Calculated properties

Task: estimate the HSE06 result for As3NaZn4 (space group P6_3/mmc).
Answer: computed min. direct gap 0.40 eV, computed band gap with SOC 0.29 eV and computed lowest direct energy gap with spin–orbit effects 0.29 eV

Task: estimate the HSE06 result for HgIn2TeS3 (space group P1).
Answer: computed min. direct gap 1.67 eV, computed band gap with SOC 1.61 eV and computed lowest direct energy gap with spin–orbit effects 1.61 eV